DFT results

Bi<sub>2</sub>In<sub>2</sub>Ni<sub>3</sub> in C2/m by BLYP (remark: doubtful: it relaxed to a cell whose proportions differ from the given one's by over 8%) -> volume 22.4 Å³/atom
Nb<sub>2</sub>Ti<sub>3</sub>N<sub>5</sub> in Immm by PBEsol -> volume 9.8 Å³/atom